{"formula": "Pd4Se (100) (P-42_1c) on top of InF3 (0001) (R-3c), coincidence cell 2", "xc": "r2SCAN+rVV10", "remark": "this method failed a lab check: work of separation", "work of separation [J m⁻²]": 0.996}
{"formula": "BiVO4 (010) (C2/c) on top of Gd3NbO7 (010) (Cmcm)", "xc": "r2SCAN+rVV10", "work of separation [J m⁻²]": 1.20, "smallest cross-interface atomic separation [Å]": 2.04, "interface dipole barrier [eV]": 0.231}
{"formula": "NaI (100) (Fm-3m) on top of AgI (100) (F-43m)", "xc": "r2SCAN+rVV10", "work of separation [J m⁻²]": 0.310, "smallest cross-interface atomic separation [Å]": 3.04, "interface dipole barrier [eV]": -1.18}
{"formula": "P42/mnm RuO2(100) on P42/nmc ZrO2(100)", "xc": "r2SCAN+rVV10", "remark": "this method failed a lab check: work of separation", "work of separation [J m⁻²]": 1.50}
{"formula": "Ga2AsP (100) (P-4m2) [zincblende (110)] on top of Si (110) (Fd-3m)", "xc": "r2SCAN+rVV10", "work of separation [J m⁻²]": 2.80, "smallest cross-interface atomic separation [Å]": 2.28, "interface dipole barrier [eV]": -0.192}
{"formula": "Pm-3m TaIr3(100) on Fm-3m BaTe(100)", "xc": "r2SCAN+rVV10", "remark": "this method failed a lab check: work of separation", "work of separation [J m⁻²]": 1.71}
{"formula": "LiBr (100) (Fm-3m) on top of BaWO4 (001) (I4_1/a)", "xc": "r2SCAN+rVV10", "work of separation [J m⁻²]": 0.741, "smallest cross-interface atomic separation [Å]": 1.98, "interface dipole barrier [eV]": 0.573}
{"formula": "LiF (100) (Fm-3m) on top of AlAs (110) (F-43m), coincidence cell 2", "xc": "r2SCAN+rVV10", "work of separation [J m⁻²]": 0.366, "smallest cross-interface atomic separation [Å]": 1.83, "interface dipole barrier [eV]": -2.74}